Simulation summary

With PBEsol, we obtain for Cu9AlIn2 (space group Immm) a mean distance from In to its 8 nearest neighbours of 2.631 Å.
Calculations on Y4InGaO (space group Pm) with r2SCAN yield a mean distance from In to its 8 nearest neighbours of 3.221 Å and a mean distance from Ga to its 8 nearest neighbours of 3.202 Å.